Calculated properties

Q: What does PBEsol ΔSCF on r²SCAN+rVV10 geometries give for a surface Ni atom (bonded to 9 Ni, and to C of the adsorbate; 0.1 Å above the adsorbate-free surface's top heavy atom) beside the adsorbed product of the step ZnEt2 → ZnEt* + Et* on bare Ni(111) slab (adsorption density 1.20 nm⁻²) (remark: its lab check passed, but had no case like this; its calibration, in a metal, may not carry over; the product may have lower forms; about the mean of a spin-split line)?
A: The Ni 2p3/2 core-level binding energy relative to E_F (calibrated against one experimental peak) is 852.03 eV.